Crystal & Symmetry & Theory & Remark & Excess enthalpy over a mechanical mixture of Imm2 MgZn4Se4Te and Imm2 MgZn4Se4S [meV/atom] \\
\hline
monoclinic Mg2Zn8Se8TeS & No. 5 & rev-vdW-DF2 & doubtful: it includes the strain energy of another functional's geometry & 0.818 \\